Si, Ga-vacancy complex, charge 0, spin 1/2, about Cs symmetry, nucleus: Si with 4 Si at 2.36 Å, 5.91 Å from the atom with the most spin, mean of 2 alike
functional: DD-PBE0 on HSE06 geometries
atomic spin population (Voronoi partitioning): 0.016 electrons